Mg-Ag compound Mg5Ag3 [Cmmm, #65]
functional: PET-MAD-S 1.6 (machine-learned potential)
frequency of the lowest Γ-point optical mode (negative values denote imaginary frequencies): 40.02 cm-1

cesium sodium palladium silicide (CsNaPdSi2) [P-6m2, #187]
functional: PBEsol
frequency of the lowest Γ-point optical mode (negative values denote imaginary frequencies): 35.02 cm-1